Simulation summary

a vacuum-separated HfO2 (101) slab containing 2 cation planes and constructed from the tetragonal structure (space group P42/nmc) (indexed on a 3.6 × 3.6 × 5.2 Å cell, with 4 H2O taken up on each face per 45 Å² cell) was studied in r²SCAN+rVV10 (remark: not checked against measurements; it may have no barrier to the lower form; only metastable), where its change from the bulk in the spacing between cation layers 1 and 2 (counted from the surface, mean of both faces) equals 3.9 %.